We ran r2SCAN+rVV10 on YAgBi2 (102) in P4/nmm and found that its work function φ is 4.1 eV.
We ran r²SCAN on Li2Cu3Zn (11-23) in R-3m and found that its work function φ is 3.9 eV.
When the (101) surface of DyCoSi2 in Cmcm (no spin) is calculated with r²SCAN, the work function φ is 4.1 eV.
We ran r²SCAN on Lu3Tl (20-21) in P63/mmc and found that its work function φ is 3.5 eV.
When Ca5Ac2 (105) in I4/mmm is calculated with r²SCAN, the work function φ is 2.9 eV.
We ran r²SCAN on V4Ru5Zn (0001) in R-3m and found that its work function φ is 4.6 eV.
We ran r²SCAN on C11b Ti2Pd (103) and found that its work function φ is 4.2 eV.
When Ba5Pd3 (13-1) in C2/m is calculated with r²SCAN, the work function φ is 2.2 eV.
When the (132) surface of SrTi7Ta8C16 in P-1 is calculated with r²SCAN, the work function φ is 3.4 eV.
When the (111) surface of L12 YPd3 in Pm-3m is calculated with r²SCAN, the work function φ is 4.0 eV.
We ran r²SCAN on the (311) surface of Pr3CoC4 in C2/m (no spin) and found that its work function φ is 2.5 eV.
When Mg6AuIn3 (31-1) in P21/m is calculated with r²SCAN, the work function φ is 3.9 eV.
When YZr4N4 (001) in I4/m is calculated with r²SCAN, the work function φ is 2.4 eV.
When the (131) surface of VMo in Cmmm is calculated with r²SCAN, the work function φ is 4.0 eV.
When the (011) surface of HoAu3 in Pmmn is calculated with r²SCAN, the work function φ is 4.7 eV.
We ran r²SCAN on Sc5Si4 (110) in P41212 and found that its work function φ is 3.2 eV.